When a free-standing 1.14 nm thick (100) film of Rh (space group Fm-3m) (6 atomic layers, with 6.9 Cl atoms/nm² adsorbed in an ordered layer on the top face, 300 K, current along [001]) is calculated with PBEsol on rescaled r2SCAN geometries (remark: not checked against measurements; functionals differ widely on its moments), the Sharvin conductance per width GSh/W at a Fermi-level offset of -0.2 eV is 20.9 G₀/nm, the Sharvin conductance per width GSh/W at a Fermi-level offset of -0.1 eV is 20.6 G₀/nm, the Sharvin conductance per width GSh/W at a Fermi-level offset of +0.1 eV is 22.6 G₀/nm and the Sharvin conductance per width GSh/W at a Fermi-level offset of +0.2 eV is 21.8 G₀/nm.
We ran r2SCAN meta-GGA on a substrate-free layer, 0.47 nm thick, parallel to the (011̄1) plane of trigonal Ta₂N (space group P3̄m1) (atomic layers: 6, termination: Ta on N (both faces), unrelaxed first interlayer spacing: 0.18 Å, temperature: 300 K, current direction: [21̄1̄0]) (remark: not checked against measurements) and found that its Sharvin conductance per width GSh/W at a Fermi-level offset of -0.2 eV is 2.64 G₀/nm, its Sharvin conductance per width GSh/W at a Fermi-level offset of -0.1 eV is 3.00 G₀/nm, its Sharvin conductance per width GSh/W at a Fermi-level offset of +0.1 eV is 3.99 G₀/nm and its Sharvin conductance per width GSh/W at a Fermi-level offset of +0.2 eV is 4.37 G₀/nm.
When a substrate-free layer, 1.12 nm thick, parallel to the (0001) plane of hexagonal Re (space group P6₃/mmc) (5-layer slab at 300 K, current in the [112̄0] direction) is calculated with RPBE on rescaled r2SCAN geometries (remark: not checked against measurements), the conductance per unit width in the ballistic limit is 18.4 G₀/nm, the ballistic conductance normalised to cross-sectional area is 1.27 ×10¹⁵ S/m², the conductance per unit cross section relative to bulk in the ballistic limit is 1.15 and the σ/σ_bulk (same constant τ) is 1.29.
We ran PBEsol on rescaled r2SCAN geometries on a substrate-free layer, 1.13 nm thick, parallel to the (112) plane of tetragonal NbAs (space group I4₁md) (10 atomic layers thick, different top and bottom surfaces, ordered adsorption of O (3.2 atoms/nm²) on the Nb-terminated top only, conduction along [11̄0] at 300 K) (remark: not checked against measurements; functionals differ widely on its moments) and found that its Sharvin conductance per width GSh/W at a Fermi-level offset of -0.2 eV is 1.15 G₀/nm, its Sharvin conductance per width GSh/W at a Fermi-level offset of -0.1 eV is 1.46 G₀/nm, its Sharvin conductance per width GSh/W at a Fermi-level offset of +0.1 eV is 2.05 G₀/nm and its Sharvin conductance per width GSh/W at a Fermi-level offset of +0.2 eV is 2.93 G₀/nm.